Relaxed structures from a DFT study of In on Si's site near the interface of amorphous SiO2 on amorphous InGaZnO4

They can include metastable forms and reference structures, such as a clean host or a free molecule. Learned potentials proposed many of the starting structures, and made any amorphous part.

A periodic cell (Ga20In21O150Si34Zn20, net moment 1 μB), relaxed in HSE06:
245
Lattice="11 0 0 0 11 0 0 0 26.3236" pbc="T T T"
O 6.873 4.582 0.013
Si 9.29 10.118 0.138
O 4.72 10.349 0.068
O 7.6 10.001 0.203
O 6.689 1.927 0.396
O 9.725 0.585 0.483
O 4.631 3.803 0.547
O 1.549 7.504 0.53
Zn 8.816 2.195 0.589
Zn 0.445 5.811 0.587
Ga 6.247 0.193 0.727
O 2.159 2.513 0.712
O 2.088 10.46 0.811
In 5.396 5.825 0.945
O 9.544 6.053 1.011
O 6.675 7.462 1.133
O 9.981 9.067 1.188
In 8.642 7.6 1.909
Ga 0.919 8.741 1.919
Zn 2.992 3.885 1.973
In 1.886 1.022 2.194
O 9.037 3.249 2.189
O 1.047 4.742 2.194
O 6.04 10.807 2.488
O 4.315 5.418 2.69
Zn 4.597 9.405 2.716
O 2.698 8.479 2.846
Ga 10.679 3.624 2.868
O 10.954 7.5 3.099
O 0.73 10.268 3.131
O 5.986 2.849 3.193
O 0.43 2.02 3.314
O 3.494 10.949 3.339
O 3.116 2.539 3.429
Zn 7.85 2.504 3.477
O 8.16 8.556 3.679
Ga 5.545 4.515 3.811
Zn 3.648 7.008 3.755
O 7.008 5.62 3.942
Zn 0.796 5.917 3.902
Zn 7.399 10.306 3.856
In 5.027 1.207 4.008
O 8.546 0.846 4.244
O 5.129 8.226 4.248
Ga 2.226 9.867 4.164
O 10.349 4.54 4.502
In 10.629 0.624 4.648
In 9.951 8.179 4.797
O 2.409 6.148 4.946
Zn 6.827 7.402 4.863
Ga 2.549 2.207 5.162
O 6.148 10.891 5.266
O 1.733 0.561 5.387
In 8.406 4.952 5.39
O 4.754 4.583 5.472
O 7.294 3.174 5.593
O 2.614 9.016 5.712
O 10.555 9.852 5.738
O 4.248 1.886 5.892
O 8.595 6.963 5.851
Zn 5.04 9.315 5.957
O 0.186 7.028 6.121
O 1.858 3.565 6.234
O 10.108 1.867 6.303
Zn 10.87 3.66 6.325
Ga 3.135 4.974 6.29
In 7.929 1.26 6.354
Ga 1.892 7.528 6.53
Ga 5.636 3.519 6.747
O 6.213 7.93 6.932
In 1.974 10.485 7.247
O 9.449 4.787 7.295
O 8.159 10.506 7.432
O 2.981 6.368 7.459
Ga 10.005 6.633 7.516
O 4.24 10.142 7.55
Ga 4.494 0.964 7.624
O 6.121 1.827 7.594
Zn 10.026 9.84 7.612
O 6.587 4.899 7.689
Ga 7.515 8.837 7.846
O 3.984 3.876 7.909
O 2.735 1.252 8.146
O 1.603 8.623 8.203
Zn 10.364 1.66 8.338
O 9.205 8.134 8.272
O 8.48 2.21 8.43
Zn 5.708 6.618 8.403
Ga 2.398 2.998 8.48
O 0.308 10.983 8.46
Ga 7.963 4.008 8.601
O 0.568 3.255 8.732
O 0.351 6.174 8.8
Ga 6.8 1.446 9.383
In 2.296 6.949 9.413
O 4.355 7.616 9.514
O 6.82 9.083 9.548
Ga 10.788 4.673 9.65
O 5.018 0.694 9.659
In 4.734 9.604 9.672
Zn 4.828 4.051 9.83
O 6.62 3.268 9.917
O 8.954 4.841 9.938
Zn 0.944 9.614 9.996
O 3.122 2.972 10.267
O 6.309 6.114 10.432
O 3.504 5.524 10.565
O 7.67 0.657 10.795
In 8.357 9.604 10.817
O 2.878 10.091 10.765
O 10.31 10.277 10.854
In 3.194 1.086 11.049
O 1.404 7.958 11.116
Ga 7.945 5.801 11.219
O 0.55 4.926 11.317
Ga 4.79 6.692 11.323
O 9.776 2.42 11.419
Zn 2.386 4.253 11.53
O 9 7.244 11.636
In 7.737 2.601 11.777
Ga 10.6 0.818 11.86
O 1.298 1.507 12.012
O 4.743 8.408 12.118
O 5.723 2.419 12.326
In 0.144 6.854 12.357
O 7.583 4.574 12.547
Zn 10.564 3.769 12.575
O 7.546 9.398 12.714
In 2.714 8.855 12.761
O 3.63 1.103 13.119
O 4.585 5.652 13.073
O 2.198 6.798 13.395
O 9.967 10.947 13.432
O 2.474 4.124 13.46
Zn 8.537 7.877 13.495
Zn 7.928 0.097 13.585
Si 5.162 1.487 13.55
O 10.12 5.439 13.554
Ga 5.776 9.129 13.553
O 5.945 0.06 13.658
O 10.412 8.304 13.749
O 1.395 10.03 13.825
O 8.231 1.952 13.907
In 6.006 4.196 13.913
Si 3.142 5.571 13.901
In 1.91 2.038 14.004
O 10.843 2.62 14.123
Si 10.857 9.794 14.207
O 6.81 7.795 14.49
O 4.139 9.165 14.576
O 5.229 2.495 14.784
Si 9.429 2.433 14.904
Si 9.716 5.274 15.113
O 8.914 3.898 15.377
O 6.354 5.342 15.511
O 3.453 5.612 15.483
O 8.744 6.514 15.544
Si 7.101 6.709 15.688
O 10.374 9.973 15.764
O 0.107 5.119 15.904
O 2.207 2.011 15.96
Si 4.135 9.689 16.122
O 9.692 1.487 16.179
O 5.457 10.601 16.305
O 2.827 10.522 16.552
O 7.956 10.679 16.716
Si 9.55 10.976 16.73
Si 3.64 5.101 17.012
Si 2.578 1.027 17.145
O 4.476 3.741 17.059
O 6.72 7.364 17.115
O 4.298 8.478 17.167
Si 6.537 0.175 17.342
Si 0.614 5.428 17.391
O 6.402 1.786 17.453
O 0.462 7.018 17.518
O 2.135 4.918 17.608
Si 5.316 7.479 17.919
O 3.89 1.434 18.016
Si 5.053 2.552 17.957
O 4.492 6.101 17.964
O 1.394 1.006 18.236
O 10.097 10.831 18.24
O 10.62 4.734 18.5
O 6.329 10.564 18.826
Si 0.054 0.845 19.079
O 10.208 2.213 19.225
In 0.592 7.628 19.349
O 5.418 3.151 19.425
O 5.757 8.059 19.379
O 2.713 7.924 19.581
Si 10.395 3.72 19.738
Si 5.772 9.582 19.965
O 3.174 4.106 20.382
O 4.215 9.856 20.38
O 0.446 0.297 20.545
O 10.636 8.832 20.534
O 1.492 6.25 20.573
O 0.685 3.749 20.688
Si 4.738 3.897 20.666
O 9.123 4.164 20.663
O 5.328 5.386 20.941
Si 3.246 8.697 20.95
Si 1.868 4.761 21.049
O 6.606 9.795 21.319
Si 0.475 9.908 21.371
O 1.999 9.401 21.667
O 4.013 7.61 21.864
O 4.946 3.029 22.013
Si 8.82 4.014 22.245
Si 5.06 6.409 22.158
O 7.525 3.091 22.5
O 6.499 7.042 22.473
O 2.036 4.819 22.652
O 10.797 10.078 22.814
Si 6.688 10.402 22.829
O 6.043 0.881 22.903
O 8.943 8.112 22.876
Si 6.102 2.479 22.989
O 10.138 3.454 22.993
O 8.559 5.471 22.959
O 8.266 10.641 23.126
Si 7.903 6.938 23.226
O 4.464 5.563 23.432
Si 9.419 9.57 23.444
Si 2.975 5.077 23.915
O 6.032 9.424 23.909
O 5.79 2.952 24.508
Si 10.545 3.477 24.564
O 0.707 2.389 24.825
O 2.954 3.69 24.765
O 2.406 6.341 24.772
O 7.629 6.949 24.834
O 9.664 9.479 25.026
O 2.944 0.926 25.102
O 2.825 9.096 25.089
O 10.875 4.964 25.162
O 9.115 3.211 25.319
Si 2.221 2.378 25.417
In 8.698 5.296 25.663
Si 2.762 7.594 25.735
In 6.209 8.461 25.659
Si 3.131 10.496 25.896
Si 5.937 3.256 26.084
O 4.312 7.325 26.236

A periodic cell (Ga20In21O150Si34Zn20, charge -1), relaxed in HSE06:
245
Lattice="11 0 0 0 11 0 0 0 26.3236" pbc="T T T"
O 4.747 10.335 0.038
Si 9.312 10.097 0.121
O 7.619 9.975 0.193
O 6.725 1.914 0.408
O 9.746 0.569 0.45
O 1.546 7.508 0.509
Zn 8.851 2.186 0.565
O 4.67 3.768 0.576
Zn 0.416 5.831 0.591
Ga 6.276 0.175 0.713
O 2.176 2.517 0.733
O 2.122 10.462 0.811
In 5.377 5.816 0.892
O 9.502 6.083 0.973
O 6.601 7.494 1.116
O 9.983 9.07 1.213
In 8.573 7.626 1.847
Ga 0.932 8.732 1.906
Zn 3.006 3.882 1.974
In 1.91 1.016 2.194
O 9.06 3.234 2.179
O 1.046 4.744 2.189
O 6.054 10.797 2.479
O 4.324 5.417 2.673
Zn 4.623 9.392 2.708
O 2.735 8.473 2.832
Ga 10.695 3.613 2.863
O 0.009 7.49 3.095
O 0.756 10.259 3.125
O 6 2.84 3.199
O 0.448 2.012 3.314
O 3.515 10.943 3.345
O 3.131 2.539 3.441
Zn 7.863 2.491 3.451
O 8.161 8.547 3.653
Ga 5.55 4.513 3.794
Zn 3.67 7.002 3.751
Zn 7.416 10.303 3.847
O 7.013 5.613 3.936
Zn 0.82 5.905 3.898
In 5.04 1.202 4.014
O 8.559 0.844 4.235
Ga 2.249 9.85 4.153
O 5.145 8.225 4.266
O 10.364 4.527 4.5
In 10.643 0.617 4.644
In 9.962 8.163 4.758
O 2.431 6.141 4.944
Zn 6.842 7.399 4.859
Ga 2.559 2.2 5.17
O 6.175 10.891 5.266
O 1.739 0.556 5.393
In 8.417 4.942 5.375
O 4.763 4.572 5.462
O 7.303 3.17 5.598
O 2.622 9.012 5.709
O 10.526 9.842 5.714
O 8.606 6.955 5.825
O 4.255 1.873 5.9
Zn 5.066 9.319 5.972
O 0.195 7.024 6.104
O 1.869 3.562 6.243
In 7.936 1.255 6.35
O 10.115 1.86 6.3
Zn 10.877 3.655 6.327
Ga 3.153 4.971 6.293
Ga 1.898 7.524 6.524
Ga 5.653 3.522 6.745
O 6.234 7.943 6.956
In 1.997 10.484 7.249
O 9.455 4.788 7.284
O 2.993 6.371 7.457
Ga 10.012 6.631 7.497
O 8.167 10.52 7.458
Ga 4.502 0.97 7.645
O 6.132 1.831 7.596
Zn 10.036 9.833 7.595
O 4.249 10.147 7.557
O 6.593 4.908 7.686
O 3.994 3.88 7.906
Ga 7.526 8.851 7.882
O 2.739 1.259 8.157
O 1.601 8.623 8.19
Zn 10.367 1.657 8.337
O 9.217 8.13 8.256
O 8.491 2.224 8.432
Zn 5.709 6.628 8.409
O 0.316 10.98 8.444
Ga 2.4 3.01 8.475
Ga 7.966 4.02 8.604
O 0.567 3.258 8.734
O 0.362 6.171 8.781
Ga 6.815 1.46 9.384
In 2.295 6.963 9.41
O 4.352 7.635 9.512
Ga 10.787 4.684 9.649
O 6.837 9.095 9.586
O 5.024 0.707 9.661
In 4.747 9.616 9.708
Zn 4.834 4.066 9.839
O 6.627 3.282 9.915
O 8.953 4.881 9.926
Zn 0.933 9.634 9.997
O 3.12 2.997 10.264
O 6.294 6.119 10.43
O 3.499 5.543 10.566
O 7.666 0.675 10.805
O 2.871 10.115 10.764
O 10.305 10.319 10.844
In 8.354 9.629 10.886
In 3.174 1.111 11.049
O 1.393 7.98 11.102
Ga 7.935 5.822 11.219
O 0.544 4.953 11.315
Ga 4.782 6.712 11.33
O 9.76 2.462 11.415
Zn 2.379 4.274 11.536
O 8.967 7.278 11.651
In 7.724 2.606 11.804
Ga 10.587 0.86 11.857
O 1.285 1.554 12.005
O 4.752 8.445 12.098
O 5.701 2.453 12.314
In 0.138 6.885 12.359
O 7.574 4.595 12.546
Zn 10.543 3.809 12.579
In 2.712 8.892 12.765
O 7.556 9.43 12.784
O 3.611 1.137 13.113
O 4.577 5.689 13.075
O 2.196 6.835 13.387
O 9.946 10.987 13.414
Si 5.142 1.526 13.543
O 2.467 4.16 13.464
Zn 8.518 7.87 13.548
O 5.934 0.105 13.649
O 10.117 5.478 13.559
Ga 5.762 9.166 13.562
Zn 7.917 0.121 13.709
O 10.402 8.342 13.72
O 1.373 10.077 13.79
O 8.223 1.995 13.934
In 5.998 4.235 13.924
Si 3.134 5.608 13.912
In 1.896 2.071 14.015
O 10.832 2.662 14.116
Si 10.84 9.832 14.181
O 6.744 7.816 14.508
O 4.102 9.247 14.532
O 5.2 2.538 14.771
Si 9.431 2.48 14.924
Si 9.716 5.331 15.126
O 8.921 3.948 15.39
O 6.35 5.356 15.531
O 3.449 5.653 15.488
O 8.709 6.572 15.493
Si 7.063 6.741 15.712
O 10.344 9.998 15.727
O 0.093 5.218 15.927
O 2.157 2.027 15.969
Si 4.099 9.731 16.102
O 9.716 1.516 16.177
O 5.415 10.648 16.301
O 2.788 10.548 16.541
O 7.918 10.763 16.588
Si 9.527 10.997 16.705
Si 3.606 5.154 17.035
O 4.432 3.784 17.071
O 6.702 7.374 17.146
O 4.307 8.47 17.054
Si 2.508 1.039 17.163
Si 6.522 0.228 17.308
O 6.343 1.832 17.421
Si 0.555 5.445 17.461
O 2.106 4.974 17.611
O 0.336 6.996 17.698
Si 5.279 7.538 17.934
O 3.825 1.466 18.019
Si 4.994 2.58 17.962
O 4.459 6.154 17.986
O 1.298 1.007 18.223
O 10.024 10.786 18.213
O 10.617 4.558 18.457
O 6.422 10.617 18.797
Si 10.963 0.799 19.084
O 10.041 2.123 19.217
O 5.385 3.156 19.428
O 5.733 8.169 19.363
In 0.949 7.582 19.478
O 2.794 8.38 19.477
Si 10.367 3.612 19.734
Si 5.876 9.676 19.988
O 3.113 3.951 20.443
O 0.358 0.282 20.549
O 1.31 5.976 20.62
O 10.791 8.75 20.591
O 4.424 10.079 20.567
O 0.658 3.449 20.673
Si 4.689 3.893 20.672
O 9.14 4.168 20.674
O 5.204 5.421 20.864
Si 3.313 8.925 20.868
Si 1.755 4.557 21.081
O 6.837 9.819 21.28
Si 0.535 9.901 21.387
O 2.105 9.605 21.715
O 4.011 7.727 21.775
O 5.002 3.073 22.03
Si 4.971 6.476 22.066
Si 8.847 4.035 22.251
O 6.461 7 22.418
O 7.574 3.093 22.536
O 1.946 4.609 22.703
O 10.831 10.053 22.837
Si 6.767 10.414 22.799
O 6.096 0.885 22.859
O 8.898 8.124 22.876
Si 6.143 2.48 22.983
O 10.168 3.495 23.004
O 8.552 5.481 22.992
Si 7.851 6.949 23.193
O 8.315 10.666 23.223
O 4.359 5.615 23.335
Si 9.453 9.553 23.452
O 6.054 9.426 23.842
Si 2.916 5.07 23.876
O 5.811 2.917 24.517
Si 10.575 3.499 24.567
O 2.336 6.36 24.705
O 0.739 2.418 24.844
O 2.989 3.741 24.835
O 7.561 6.955 24.808
O 9.703 9.409 25.041
O 2.974 0.951 25.12
O 2.822 9.108 25.075
O 10.88 4.987 25.177
O 9.142 3.221 25.319
Si 2.253 2.407 25.432
In 8.693 5.314 25.595
In 6.165 8.471 25.6
Si 2.733 7.589 25.679
Si 3.148 10.502 25.881
Si 5.968 3.237 26.085
O 4.286 7.29 26.163
O 6.886 4.581 26.32

A periodic cell (Ga20In21O150Si34Zn20, charge +1), relaxed in HSE06:
245
Lattice="11 0 0 0 11 0 0 0 26.3236" pbc="T T T"
O 6.852 4.592 0.032
Si 9.253 10.148 0.14
O 4.681 10.39 0.084
O 7.567 10.03 0.224
O 6.644 1.952 0.386
O 9.695 0.611 0.485
O 4.58 3.853 0.498
O 1.542 7.521 0.544
Zn 8.775 2.213 0.598
Zn 0.461 5.813 0.575
Ga 6.205 0.222 0.736
O 2.141 2.537 0.676
O 2.047 10.486 0.8
In 5.401 5.844 0.983
O 9.574 6.045 1.038
O 6.734 7.437 1.134
O 9.973 9.079 1.149
In 8.693 7.601 1.95
Ga 0.898 8.771 1.923
Zn 2.97 3.907 1.966
In 1.861 1.051 2.184
O 9.009 3.276 2.184
O 1.038 4.758 2.192
O 6.016 10.827 2.494
O 4.298 5.429 2.698
Zn 4.564 9.43 2.719
Ga 10.654 3.649 2.863
O 2.662 8.501 2.851
O 10.906 7.527 3.1
O 0.701 10.294 3.128
O 5.965 2.87 3.183
O 0.404 2.043 3.302
O 3.465 10.972 3.33
O 3.093 2.556 3.412
Zn 7.831 2.528 3.486
O 8.151 8.578 3.691
Ga 5.53 4.53 3.823
Zn 3.622 7.028 3.754
O 6.993 5.637 3.945
Zn 0.769 5.942 3.899
Zn 7.379 10.324 3.858
In 5.008 1.223 3.999
O 8.526 0.864 4.243
O 5.108 8.242 4.231
Ga 2.197 9.898 4.169
O 10.326 4.565 4.496
In 10.609 0.646 4.644
In 9.933 8.205 4.827
O 2.384 6.169 4.943
Zn 6.807 7.42 4.857
Ga 2.531 2.227 5.149
O 6.123 10.907 5.264
O 1.717 0.582 5.38
In 8.387 4.974 5.402
O 4.737 4.604 5.479
O 7.276 3.191 5.589
O 2.594 9.036 5.711
O 10.566 9.876 5.75
O 4.232 1.908 5.881
O 8.575 6.985 5.868
Zn 5.019 9.326 5.944
O 0.17 7.045 6.135
O 1.84 3.582 6.219
O 10.093 1.885 6.301
Zn 10.856 3.677 6.316
Ga 3.111 4.987 6.283
In 7.912 1.274 6.353
Ga 1.879 7.545 6.531
Ga 5.615 3.53 6.747
O 6.191 7.934 6.915
In 1.946 10.499 7.242
O 9.438 4.801 7.301
O 8.146 10.506 7.408
O 2.964 6.377 7.456
Ga 9.998 6.644 7.534
O 4.227 10.149 7.541
Ga 4.48 0.969 7.6
O 6.103 1.837 7.593
Zn 10.011 9.859 7.618
O 6.577 4.901 7.694
Ga 7.502 8.836 7.816
O 3.967 3.883 7.912
O 2.727 1.254 8.138
O 1.603 8.634 8.215
Zn 10.355 1.673 8.333
O 9.193 8.15 8.285
O 8.465 2.209 8.427
Zn 5.705 6.619 8.393
Ga 2.392 2.997 8.488
O 0.292 10.993 8.473
Ga 7.956 4.008 8.598
O 0.565 3.259 8.732
O 0.34 6.184 8.82
Ga 6.781 1.448 9.381
In 2.297 6.947 9.413
O 4.358 7.608 9.511
O 6.808 9.087 9.52
In 4.722 9.602 9.642
O 5.01 0.691 9.662
Ga 10.789 4.672 9.656
Zn 4.822 4.05 9.819
O 6.612 3.268 9.922
O 8.956 4.808 9.951
Zn 0.946 9.603 9.995
O 3.121 2.961 10.273
O 6.328 6.121 10.437
O 3.511 5.518 10.567
O 7.671 0.657 10.788
In 8.358 9.61 10.761
O 2.882 10.078 10.77
O 10.317 10.249 10.878
In 3.21 1.072 11.049
O 1.414 7.946 11.129
Ga 7.957 5.787 11.223
O 0.559 4.906 11.324
Ga 4.802 6.685 11.314
O 9.795 2.386 11.441
Zn 2.396 4.245 11.531
O 9.04 7.21 11.634
In 7.757 2.606 11.759
Ga 10.618 0.785 11.88
O 1.316 1.473 12.03
O 4.746 8.387 12.126
O 5.751 2.409 12.348
In 0.155 6.831 12.36
Zn 10.592 3.735 12.583
O 7.601 4.563 12.555
O 7.552 9.382 12.663
In 2.721 8.838 12.753
O 3.655 1.083 13.123
O 4.596 5.631 13.077
O 2.207 6.78 13.408
Zn 8.561 7.889 13.448
Zn 7.944 0.09 13.508
O 2.485 4.103 13.466
Ga 5.802 9.106 13.535
O 9.989 10.919 13.47
Si 5.186 1.464 13.561
O 10.146 5.404 13.567
O 5.968 0.035 13.66
O 10.426 8.275 13.784
O 8.25 1.93 13.909
In 6.012 4.169 13.899
Si 3.153 5.552 13.897
O 1.418 9.993 13.869
In 1.938 2.017 14.005
O 10.867 2.587 14.147
Si 10.877 9.763 14.238
O 6.873 7.785 14.483
O 4.188 9.122 14.59
O 5.25 2.466 14.802
Si 9.444 2.4 14.908
Si 9.742 5.237 15.118
O 8.947 3.864 15.404
O 6.375 5.33 15.49
O 3.457 5.587 15.489
O 8.789 6.472 15.59
Si 7.148 6.682 15.667
O 10.398 9.941 15.815
O 0.146 5.09 15.91
O 2.248 1.989 15.966
Si 4.199 9.655 16.122
O 9.683 1.46 16.203
O 5.525 10.567 16.303
O 2.894 10.495 16.558
Si 9.581 10.962 16.77
O 8.008 10.614 16.89
Si 3.679 5.072 17.003
Si 2.661 1.005 17.131
O 4.523 3.721 17.056
O 6.769 7.332 17.103
O 4.343 8.457 17.195
Si 6.553 0.136 17.393
Si 0.674 5.421 17.371
O 0.608 7.048 17.401
O 6.47 1.754 17.49
O 2.173 4.895 17.635
Si 5.37 7.434 17.901
O 3.968 1.414 18.008
Si 5.118 2.539 17.951
O 4.519 6.073 17.966
O 1.513 0.974 18.262
O 10.205 10.843 18.274
O 10.627 4.849 18.504
O 6.209 10.532 18.859
In 0.286 7.924 19.035
Si 0.177 0.869 19.096
O 10.43 2.287 19.27
O 5.456 3.16 19.423
O 5.808 7.976 19.378
Si 10.431 3.818 19.743
O 2.472 7.451 19.816
Si 5.64 9.495 19.938
O 4.011 9.574 20.186
O 3.234 4.225 20.326
O 1.563 6.473 20.389
O 0.543 0.256 20.549
O 10.583 8.831 20.541
O 9.108 4.126 20.63
Si 4.79 3.904 20.664
O 0.681 4.091 20.721
Si 1.987 4.923 21.017
O 5.412 5.361 21.009
Si 3.155 8.499 21.003
O 6.327 9.782 21.351
Si 0.469 9.89 21.396
O 1.934 9.249 21.701
O 3.995 7.502 21.926
O 4.897 3.005 21.998
Si 8.791 3.993 22.221
Si 5.125 6.369 22.235
O 7.482 3.082 22.459
O 6.52 7.091 22.504
O 2.156 5.112 22.584
O 10.754 10.095 22.8
Si 6.595 10.388 22.836
O 5.996 0.884 22.945
O 8.545 5.463 22.889
O 8.982 8.089 22.864
Si 6.066 2.481 22.992
O 10.107 3.431 22.971
O 8.201 10.591 22.978
Si 7.938 6.925 23.233
Si 9.364 9.579 23.416
O 4.556 5.537 23.523
Si 3.027 5.116 23.944
O 6.013 9.425 23.963
O 5.77 2.991 24.494
Si 10.506 3.473 24.553
O 2.889 3.671 24.653
O 0.662 2.376 24.804
O 2.46 6.338 24.839
O 7.675 6.935 24.835
O 9.574 9.546 24.996
O 2.906 0.928 25.07
O 10.858 4.959 25.14
O 2.817 9.104 25.097
O 9.075 3.219 25.307
Si 2.18 2.375 25.387
In 8.691 5.29 25.724
In 6.245 8.459 25.701
Si 2.779 7.621 25.785
Si 3.105 10.516 25.897
Si 5.901 3.284 26.078
O 4.327 7.377 26.299
